Calculated properties

Q: What does optB88-vdW on rev-vdW-DF2 geometries give for an ordered monolayer of the carboxylic acid C7H6O2 (R-COOH → RCOO* + H*, R = phenyl, H* on a surface anion) on pristine MgO(100) (2-molecule cell, 3.25 molecules/nm²) (remark: this kind of calculation missed its lab check; such changes were mostly too negative)?
A: The change in work function after coating, taken as the vacuum-level step with band bending neglected is 0.45 eV.

Task: estimate the optB88-vdW on rev-vdW-DF2 geometries result for an ordered monolayer of the amine C18H39N (R-NH2 → RNH2*, R = octadecyl) on bare RuO2(110) (3.4 molecules per nm², 2 per cell) (remark: this kind of calculation missed its lab check; r2SCAN+rVV10's magnetism here may be an artefact; such changes were mostly too negative; noisy by about 0.05 eV; without spin, though the layer may be magnetic).
Answer: work function difference (coated minus uncoated) -1.91 eV

Task: estimate the rev-vdW-DF2 result for an ordered monolayer of the alkyne C12H5F17 (R-C≡CH → RCC* + ½ H2, R = 1H,1H,2H,2H-perfluorodecyl) on bare Co(0001) (3.81 molecules per nm², 2 per cell) (remark: this kind of calculation missed its lab check; such changes were mostly too negative).
Answer: work function difference (coated minus uncoated) 0.76 eV

Q: What does rev-vdW-DF2 give for an ordered monolayer of the amine C18H39N (R-NH2 → RNH2*, R = octadecyl) on (111) face of bare platinum (1-molecule cell, 3.75 molecules/nm²) (remark: this kind of calculation missed its lab check; such changes were mostly too negative)?
A: The work function difference (coated minus uncoated) is -3.16 eV.